First-principles data

crystal, space group, case, theory, remark, result
alpha-quartz silicon dioxide, "P3221, no. 154", "Ge–C defect pair (Ge_Si–C_Si), total magnetization (μB): 1 for q = -1, 0 for q = -2", DD-r2SCAN, one charge is never the lowest (negative U); the same atoms are lower as another defect; such values missed their lab check, "spectral width of the emission at T = 0 K (h⁺ capture, initial q = -2) 0.63 eV"
MgO (magnesia), -, "substitutional Sc on the Mg site, total magnetization (μB): 0 for q = +1, 1 for q = 0", DD-r2SCAN, such values missed their lab check, "spectral width of the emission at T = 0 K (h⁺ capture, initial q = 0) 0.77 eV"
GaAs (gallium(III) arsenide), -, "substitutional Ag on the Ga site, total magnetization (μB): 1 for q = -1, 0 for q = -2", DD-r2SCAN, such values missed their lab check, "emission FWHM at 0 K for electron capture in charge state -1 0.10 eV; spectral width of the emission at T = 0 K (h⁺ capture, initial q = -2) 0.09 eV"
diamond cubic Si, Fd-3m, "interstitial C next to interstitial N, net spin 1 μB at charge 0 and 0 μB at charge -1", DD-r2SCAN, such values missed their lab check, "emission FWHM at 0 K for electron capture in charge state 0 0.13 eV; spectral width of the emission at T = 0 K (h⁺ capture, initial q = -1) 0.13 eV"
4H-SiC, P63mc, "Mg on Si's site next to P on C's site, on the quasi-cubic site of C and the quasi-cubic site of Si, net spin 2 μB at charge +1 and 1 μB at charge 0", r²SCAN, the spin is unsure; such values missed their lab check, emission FWHM at 0 K for electron capture in charge state +1 0.30 eV
α-Al2O3, R-3c, "N on O's site next to a vacancy of O, net spin 1 μB at charge +2 and 0 μB at charge +1, in a metastable form at charge +1", DD-r2SCAN, such values missed their lab check, "emission FWHM at 0 K for electron capture in charge state +2 0.80 eV; spectral width of the emission at T = 0 K (h⁺ capture, initial q = +1) 0.80 eV"
monoclinic gallium(III) oxide, -, "vacancy–Mg defect pair (V_Ga–Mg_Ga), at Ga sites with 4 O neighbors (average 1.84 Å) and 6 O neighbors (average 2.00 Å), spin moment 2 μB in the -2 charge state and 1 μB in the -3 charge state, with the -3 charge state in a metastable structure", HISS, the pair isn't bound at some charges; the host also self-traps holes; its two charges lie on unlike sites; such values missed their lab check, "spectral width of the emission at T = 0 K (h⁺ capture, initial q = -3) 0.60 eV"
m-hafnia, -, "Li–Sn defect pair (Li_i–Sn_Hf), total spin moment of 1 μB in the 0 charge state and 0 μB in the -1 charge state, with a metastable structure in the 0 charge state", r²SCAN, one charge is never the lowest (negative U); the host also self-traps holes; such values missed their lab check, "spectral width of the emission at T = 0 K (h⁺ capture, initial q = -1) 0.55 eV"